Within r²SCAN, BeCuF4 (P21/c) is found to have a maximum phonon frequency at Γ (simulation cell) of 706.4 1/cm and a maximum spin magnetic moment on a single atom of 0.795 Bohr magnetons.